aqueous cleavage of the Ge-H bond of GeH(GeH3)2-H (a cluster model of germanium) by water (helped by ethylenediamine), extra explicit waters: 3, etchant: 1 M, mechanism: associative | PBE0-D3(BJ)/SMD//B3LYP-D4 (remark: this method missed its lab check; the change with temperature is unreliable; rough, as its top isn't a saddle; ωB97M-V's barriers for Ge and SiGe are far above those from measured etch rates) | log10 of the Eyring rate per bond in s⁻¹ (80 °C, 1 mol/L of etchant): -10.3
surface reaction SiHF_ads → SiH_ads + F_ads on single-crystal Rh(211) | rev-vdW-DF2 | F-Si distance in the transition state (breaking bond): 2.35 Å | magnitude of the transition state's imaginary frequency (rigid slab): 201 cm-1 | net Bader charge on the adsorbate in the transition state: 0.29 e | zero-point correction to the forward barrier: -0.01 eV
non-crystalline SiO2 bearing 4.1 surface OH groups per nm², reaction O-H* + SiH(NMe2)3 → O-Si(NMe2)3* + H2 (first ligand exchange), 1.45 nm² surface cell | RPBE//r2SCAN+rVV10 (remark: not checked against measurements; includes a rearrangement after desorption; one patch of a glass that a learned potential made) | desorption energy of the gaseous product: -0.50 eV
gas-phase reaction GeI4 + HF → GeFI3 + HI | ωB97M-V//PBE0-D3(BJ) | reaction enthalpy at 298 K: 19.5 kJ/mol | Gibbs energy of reaction at 298 K and 1 bar: 13 kJ/mol | Gibbs energy of reaction at 500 K and 1 bar: 8 kJ/mol | Gibbs energy of reaction at 700 K and 1 bar: 1 kJ/mol
SiH3 on the 0.25 ML hcp-O (2×2) precovered Ru(0001) surface, coverage 0.99 per nm², reacted: split into SiH2 (on O and Ru) and H (on Ru), 1 Si-H bond opened | vdW-DF2 (remark: not checked against measurements; other products may be lower) | reactive adsorption energy from the gas (negative if exothermic): -2.83 eV
gaseous HfCl4(thf), name: tetrachloro(tetrahydrofuran)hafnium | binary-encounter-Bethe (BEB) theory on Hartree-Fock orbitals with an ωB97M-V threshold (remark: not checked against measurements; Hartree-Fock's electronic state may differ from DFT's) | total electron-impact ionization cross section at 100 eV: 25.5 Å² | total electron-impact ionization cross section at 200 eV: 20.3 Å² | total electron-impact ionization cross section at 500 eV: 11.9 Å² | total electron-impact ionization cross section at 1000 eV: 7.22 Å²
amorphous InGaZnO4 with a low mass density of 4.75 g cm⁻³, Zn atom (bonded to 3 O; to 4 O without the defect; 2.95 Å from the defect) at an O vacancy holding two H (charge 0; as two H on metals; the missing O was bonded to 1 In and 3 Zn; nearest metals Zn at 1.9 Å, In at 2.0 Å, Zn at 2.1 Å, Zn at 2.9 Å and Zn at 3.1 Å) | r2SCAN (remark: such values missed their lab check; a learned potential made the glass) | quadrupole coupling C_Q of ⁶⁷Zn: 46.2 MHz | field-gradient asymmetry η: 0.88
wurtzite-type AlN with scandium substituted on 33.3% of the cation sites, (0001) film with εxx = εyy = -2% in the film plane, one Al32Sc16N48 SQS supercell, all dipoles reversed together via the layered hexagonal structure | LDA | spontaneous polarization (half the charge switched along c): 123.2 μC/cm²